[RPBE] tetragonal WSi2 (tungsten disilicide) (I4/mmm, No. 139), interstitial tungsten (remark: the same calculation in r2SCAN missed its lab check on diffusion in compounds; its lowest form is W on Si's site plus Si interstitial; a lower path may exist; may not be converged with the cell's size): E_a for diffusion in the a–b plane, formation energy included, stoichiometric material at 300 °C = 10.54 eV, activation energy for diffusion along c (formation + migration), stoichiometric crystal at 300 °C = 11.60 eV